Task: estimate the PET-OMat-S (machine-learned potential) result for a 2D form of ZnMgSn₆O₈.
Answer: alloy formation energy referenced to the corresponding Sn₃ZnO₄ and Sn₃MgO₄ sheets 1.045 meV atom⁻¹